[r²SCAN on r²SCAN+rVV10 geometries] pristine ruthenium (0001) substrate, surface Ru atom (bonded to 9 Ru, and to Si and I of the adsorbate; 0.1 Å above the adsorbate-free surface's top heavy atom) beside reacted SiI4 (split into Si (on Ru) and 4 × I (on Ru)), θ = 0.99 nm⁻² (remark: other products may be lower): Bader charge of Ru (ground state) = -0.06 e, Bader charge of Ru (with the core hole, counting its charge) = -0.33 e